Calculations on the neutral Si vacancy in Heusler-type Mn$_{3}$Si (32-atom supercell) with DFT-PBEsol (remark: doubtful: the cells may be in different spin or electronic states, so their differences needn't come from the stated change) yield a density of states within about 0.4 eV of the Fermi level of 0.958 states/eV per atom, a spin polarisation near the Fermi level of -47.19 %, a net spin moment of the cell of 3.443 μB and a largest spin moment on one atom of 2.011 μB.
Calculations on HfZrSe$_{10}$ (hafnium zirconium selenide) in Amm2, orthorhombic with DFT (LDA) yield a formation energy of -0.7 eV per atom.
With DFT-r2SCAN, we obtain for a neutral Te vacancy (site 2 of 2) in La8PtAs3Te4 in R-3m (32-atom cell, from the pure elements) a formation energy of 4.4 eV.
Calculations on Re substituting for Mo (next to 12 Al) in Mo-Ni-Al compound Mo$_{2}$NiAl$_{5}$ in P4/mmm, tetragonal (1 of 8 replaced) with PBEsol+DMFT yield a largest lasting moment of a d shell in the paramagnet of 0.305 μB and a largest instantaneous moment of a d shell of 1.694 μB.
With DFT (LDA), we obtain for Bi substituting for Se in wurtzite ZnSe (1 of 18 replaced) (remark: doubtful) a net spin moment of the cell of 0.458 μB and a largest spin moment on one atom of 0.171 μB.
Calculations on Pd substituting for Si in beta-Sr2SiO4 in P21/c (1 in 4) with DFT-HSE06 yield a mean distance from the doped site to its 4 nearest neighbours of 1.937 Å and a change in volume per atom of 3.322 %.
Calculations on a neutral Ga-on-As antisite (site 1 of 6) in In6GaPAs6 in R3m (42-atom cell) with DFT (LDA) yield a calculated gap between filled and empty levels of 0.000 eV.
Calculations on a (110) slab of Rh-Pt-Pd-Ga compound RhPtPd$_{2}$Ga$_{2}$ in Pmc2$_{1}$, orthorhombic (d$_{slab}$ = 3.6 Å) with PBEsol+DMFT yield a largest lasting moment of a d shell in the paramagnet of 0.236 μB, a largest instantaneous moment of a d shell of 1.250 μB and a mass enhancement of the quasiparticles of 1.203.
With HSE12, we obtain for a (100)-cut slab of FeRh$_{2}$Ge (iron rhodium germanide) (around 8 Å in thickness, indices relative to the ordered structure's axes) a calculated band gap of 0.0 eV.
Calculations on a neutral N vacancy (site 3 of 5) in In4GaN5 in R3m (30-atom cell) with DFT-PBEsol (remark: doubtful) yield a net spin moment of the cell of 0.198 μB and a largest spin moment on one atom of 0.014 μB.
Calculations on a (10-10) slab of CaZnGe (calcium zinc germanide) in P-62m, hexagonal (d$_{slab}$ = 6.0 Å) with BEEF-vdW yield a density of states within about 0.2 eV of the Fermi level of 0.755 states/eV per atom.
With DFT-r2SCAN, we obtain for a neutral Se vacancy (site 2 of 2) in Cd7S4Se2Te in R3m (42-atom cell, from the pure elements) a formation energy of 3.0 eV.
Calculations on the (101) surface of La4PdZn in P4/mcc (7.0 Å film) with DFT-HSE06 yield a density of states within about 0.2 eV of the Fermi level of 0.953 states/eV per atom.
With vdW-DF-cx, we obtain for YFe$_{2}$GeP in I4mm, tetragonal a density of states within about 0.4 eV of the Fermi level of 0.660 states/eV per atom.
Calculations on the (010) surface of Ag2In2GeO6 in C2/m (9.5 Å film) with DFT-HSE06 yield a surface energy of 1.0 J/m².
Calculations on Au substituting for Ag in Ag$_{3}$Te (silver telluride) in Pm-3m, cubic (1 of 24 replaced) with r2SCAN+SOC yield a density of states within about 0.4 eV of the Fermi level of 0.211 states/eV per atom.